ZrO₂:La (6.25 cat%) in the monoclinic P21/c phase with compensating V_O on 1.56% of sites, epitaxially strained to the (001) plane of the polar phase at 0% biaxial strain, in its own lowest-energy orientation, single Zr₃₀La₂O₆₃ SQS; r2SCAN+rVV10; mean Born charge of lanthanum 4.34 e; mean Born charge of zirconium 5.28 e; mean Born charge of oxygen -2.65 e
La2Te5 (space group Cmcm), r2SCAN structure, axes a < c < b; DFT-PBEsol (remark: without dispersion, so weakly bound layers or chains may lie too far apart); Fermi velocity averaged over the Fermi surface 13.3 ×10⁵ m/s